Calculated properties

MnFe6Ge6 (space group P6/mmm) / DFT-r2SCAN (remark: doubtful) / volume: 14 Å3/atom
MoTa5W6 (space group Immm, #71) / HSE03 / density of states within about 0.4 eV of the Fermi energy: 0.556 states/eV per atom
Y6In2CO (space group Fm-3m), N substituting for O, 1 in 4 / DFT (LDA) / density of states within about 0.4 eV of the Fermi energy: 0.383 states/eV per atom
CrFe4MnPd4Pt2 (space group P-1, #2) / DFT-PBEsol / theoretical bandgap energy: 0.0 eV